DFT results

Q: What does PBEsol ΔSCF on r2SCAN+rVV10 geometries give for a surface In atom (bonded to 4 O, and to I of the adsorbate; 0.7 Å below the adsorbate-free surface's top heavy atom) beside reacted SiH2I2 (split into SiH2 (on O), I (on Zn) and I (on In)) on non-crystalline InGaZnO₄ carrying 6.9 OH per nm² of surface (adsorbed at a surface density of 0.86 × 10¹⁴ per cm²) (remark: its lab check passed, but had no case like this; one small patch, and a learned potential made the glass; the surface is metastable, as it has a lower form; other products may be lower)?
A: The ΔBE(In 3d5/2) vs. the substrate peak is 0.76 eV.